Computed values

| Formula | Symmetry | System | Functional | Remark | Result |
|---|---|---|---|---|---|
| monoclinic HfO$_{2}$ | P2$_{1}$/c | tantalum interstitial, charge +2, spin 1/2, about C1 symmetry, nucleus: Hf with 7 O at 2.05 to 2.25 Å, 3.83 Å from the atom with the most spin | hybrid DFT (HSE06) | - | net spin on the atom (in its Voronoi cell) 0.002 electrons; net d spin on the atom (in its PAW sphere) 0.002 electrons |
| zinc-blende SiGe | F$\bar{4}$3m | iron interstitial, an ordered alloy, charge 0, spin 1, about Td symmetry, nucleus: Ge with 4 Si at 2.40 Å, 4.8 Å from the atom with the most spin, mean of 4 alike | r²SCAN on HSE06 geometries | - | net spin on the atom (in its Voronoi cell) -0.001 electrons |
| 4H-SiC | - | carbon-site nitrogen next to a silicon vacancy, 4H polytype, charge 0, spin 3/2, on the hexagonal site of C and the quasi-cubic site of Si, about Cs symmetry, nucleus: Si with 4 C at 1.84 to 1.89 Å, 1.84 Å from the atom with the most spin, mean of 2 alike | DD-PBE0 on HSE06 geometries | a state with opposed spins is lower; not HSE06's ground state | net spin on the atom (in its Voronoi cell) 0.010 electrons |
| Si | - | niobium interstitial, charge +2, spin 3/2, about Td symmetry, nucleus: Si with 4 Si at 2.34 to 2.36 Å, 4.83 Å from the atom with the most spin, mean of 4 alike | PBEsol on HSE06 geometries | sensitive to the k-mesh | net spin on the atom (in its Voronoi cell) 0.027 electrons |
| β-Si3N4 | P63/m | vacancy of Si next to interstitial O, charge +3, spin 1/2, about C1 symmetry, nucleus: Si with 4 N at 1.71 to 1.89 Å, 2.91 Å from the atom with the most spin | DD-PBE0 on HSE06 geometries | - | net spin on the atom (in its Voronoi cell) 0.011 electrons |
| alpha-Al$_{2}$O$_{3}$ | - | aluminum vacancy, charge +2, spin 3/2, about C1 symmetry, nucleus: Al with 6 O at 1.82 to 2.00 Å, 3.49 Å from the atom with the most spin | hybrid DFT (HSE06) | a lower, rearranged state exists; the state is in doubt | net spin on the atom (in its Voronoi cell) -0.008 electrons; net s spin on the atom (in its PAW sphere) -0.003 electrons; net p spin on the atom (in its PAW sphere) -0.005 electrons; net d spin on the atom (in its PAW sphere) -0.001 electrons |
| α-quartz SiO2 | P3221 | B on Si's site next to B on Si's site, charge -1, spin 1/2, about C1 symmetry, nucleus: Si with 4 O at 1.60 to 1.63 Å, 3.81 Å from the atom with the most spin | PBEsol on HSE06 geometries | - | net spin on the atom (in its Voronoi cell) 0.002 electrons |
| sinoite (Si$_{2}$N$_{2}$O) | - | antisite nitrogen on the oxygen sublattice next to a hydrogen interstitial, charge +1, spin 1/2, about Cs symmetry, nucleus: Si with 4 N at 1.70 to 1.78 Å, 1.78 Å from the atom with the most spin, mean of 2 alike | DD-PBE0 on HSE06 geometries | - | net spin on the atom (in its Voronoi cell) -0.015 electrons |
| cubic Y$_{2}$O$_{3}$ | Ia$\bar{3}$ | yttrium vacancy, charge 0, spin 1/2, on the Y site with 6 O at a mean 2.28 Å, about C2 symmetry, nucleus: Y with 6 O at 2.19 to 2.61 Å, 2.61 Å from the atom with the most spin, mean of 2 alike | DD-PBE0 on HSE06 geometries | - | net spin on the atom (in its Voronoi cell) -0.001 electrons |
| InP | - | phosphorus-site oxygen, charge 0, spin 1/2, about Td symmetry, nucleus: In with 1 O at 2.31 Å and 3 P at 2.58 to 2.59 Å, 2.31 Å from the atom with the most spin, mean of 4 alike | DD-PBE0 on HSE06 geometries | - | net spin on the atom (in its Voronoi cell) 0.083 electrons |
| cubic C | Fd$\bar{3}$m | native carbon interstitial, charge -1, spin 1/2, about C2v symmetry, nucleus: C with 4 C at 1.50 to 1.55 Å, 3.53 Å from the atom with the most spin, mean of 4 alike | r²SCAN on HSE06 geometries | - | net spin on the atom (in its Voronoi cell) 0.010 electrons |
| GaAs | - | arsenic vacancy, charge +2, spin 1/2, about C3v symmetry, nucleus: Ga with 3 As at 2.40 Å, 4.5 Å from the atom with the most spin | PBEsol on HSE06 geometries | this charge is never the stable one | net spin on the atom (in its Voronoi cell) 0.100 electrons |
| rutile (TiO$_{2}$) | - | oxygen vacancy, charge 0, spin 1, about C1 symmetry, nucleus: Ti with 6 O at 1.98 to 2.05 Å, 5.45 Å from the atom with the most spin | PBEsol on HSE06 geometries | - | net spin on the atom (in its Voronoi cell) 0.399 electrons |
| GaN | - | antisite gallium on the nitrogen sublattice, charge +3, spin 1/2, about Cs symmetry, nucleus: Ga with 4 N at 1.92 to 1.96 Å, 4.63 Å from the atom with the most spin, mean of 2 alike | DD-PBE0 on HSE06 geometries | this charge is never the stable one | net spin on the atom (in its Voronoi cell) 0.008 electrons |